Calculated properties

Formula	Space group	Case	Functional	Remark	E_surf [J m-2]
MgSi4C3N2	I-4m2, #119	(001) surface	r²SCAN+rVV10	may be polar	4.0
Cs2K	P42/mnm	(110) surface	r2SCAN meta-GGA	-	0.1
ordered Na0.5Li0.5Hf0.5Zr1.5N3	P3112, #151	(2-1-13) surface	r2SCAN meta-GGA	-	1.3
Sc5ZrN4	P63/mmc, #194	(0001) surface	r²SCAN+rVV10	-	2.0
wurtzite-derived cadmium germanium nitride	-	(210) surface	r2SCAN meta-GGA	-	1.6
SrZn2F6	P-31m	(10-11) surface	r2SCAN meta-GGA	-	0.5
NbMoO4	P21, #4	(010) surface	r2SCAN meta-GGA	-	1.4
ordered In0.5Al1.5O3	R3, #146	(01-12) surface	r2SCAN meta-GGA	-	1.7
pentavanadium octasulfide	C2/m, #12	(20-1) surface	r2SCAN meta-GGA	-	0.2
Ti2TaO2N	Amm2, #38	(001) surface	DFT (PBEsol)	-	2.1
BeTiN2	Pna21, #33	(110) surface	r2SCAN meta-GGA	-	1.6
Tl2Ru2O7 pyrochlore	-	(210) surface	r2SCAN meta-GGA	-	1.1
Cs7Ca2H11	C2/m, #12	(011) surface	r²SCAN+rVV10	-	0.3
YHf2VO8	I-42m	(105) surface	r2SCAN meta-GGA	-	1.5
Cs2AuH2	R-3m, #166	(10-17) surface	r²SCAN+rVV10	perhaps lowered by a distortion	0.1
AuGaO2	P63/mmc	(10-10) surface	r2SCAN meta-GGA	-	0.9